At the HSE06 level, Y₅Sc₃Se₈ [#166] shows a computed band gap of 0.00 eV.